RuMg2Sc in Immm, orthorhombic
functional: DFT-r2SCAN
mean Sc Bader volume: 12.7 Å3
mean Mg Bader volume: 7.5 Å3
mean Ru Bader volume: 45.8 Å3

PaInMn2O6 in R3, rhombohedral
functional: r2SCAN+U
mean Mn Bader volume: 10.6 Å3
mean In Bader volume: 11.8 Å3
mean Pa Bader volume: 15.7 Å3
mean O Bader volume: 13.6 Å3

GaIr5Sc2B2 in P4/mbm, tetragonal
functional: DFT-r2SCAN
mean Sc Bader volume: 9.3 Å3
mean Ir Bader volume: 18.2 Å3
mean Ga Bader volume: 10.6 Å3
mean B Bader volume: 6.5 Å3

In3Pd2 in P-3m1, trigonal
functional: DFT-r2SCAN
mean Pd Bader volume: 19.9 Å3
mean In Bader volume: 20.0 Å3

Ni2PbTl3F9 in P-3m1, trigonal
functional: r2SCAN+U
mean Tl Bader volume: 26.8 Å3
mean Pb Bader volume: 20.3 Å3
mean Ni Bader volume: 8.7 Å3
mean F Bader volume: 13.5 Å3

PaCs3Se8 in I-42m, tetragonal
functional: r2SCAN+rVV10
mean Cs Bader volume: 38.8 Å3
mean Pa Bader volume: 19.4 Å3
mean Se Bader volume: 36.3 Å3

K2Ti2Sn2O7 in P-3m1
functional: DFT-r2SCAN
mean K Bader volume: 20.1 Å3
mean Ti Bader volume: 8.5 Å3
mean Sn Bader volume: 28.3 Å3
mean O Bader volume: 17.6 Å3

Zr3Te in I-4
functional: DFT-r2SCAN
mean Zr Bader volume: 20.5 Å3
mean Te Bader volume: 30.3 Å3

Y2Ba3O6 in I4/mmm, tetragonal
functional: DFT-r2SCAN
mean Ba Bader volume: 25.2 Å3
mean Y Bader volume: 13.6 Å3
mean O Bader volume: 17.1 Å3

SrRu(BO3)2 in R-3
functional: DFT-r2SCAN
mean Sr Bader volume: 16.8 Å3
mean Ru Bader volume: 10.7 Å3
mean B Bader volume: 1.6 Å3
mean O Bader volume: 14.0 Å3

PuNi3 in R-3m
functional: DFT-r2SCAN
mean Pu Bader volume: 18.6 Å3
mean Ni Bader volume: 12.5 Å3

RuFeHf2 in P4/mmm, tetragonal
functional: DFT-r2SCAN
mean Hf Bader volume: 13.4 Å3
mean Fe Bader volume: 17.1 Å3
mean Ru Bader volume: 20.9 Å3